Computed values

formula	symmetry	case	functional	result
Hf2SnS3Se3	P3m1	+1.5% biaxial strain in the (0001) plane	r2SCAN+D3(BJ)	cell volume per atom 24.5 Å3/atom
tetragonal Zn₂CdMgS₄	P4̄2m	biaxially strained by +2% in the (001) plane	DD-r2SCANH	theoretical energy band gap 3.68 eV
monoclinic MgCa₃PSbI₂	Pm	-	PET-MAD-S 1.6+D3(BJ) (machine-learned potential)	cell volume per atom 30.6 Å3/atom
rhombohedral WLa₆O₁₂	R3̄	-	DD-r2SCANH	theoretical energy band gap 5.53 eV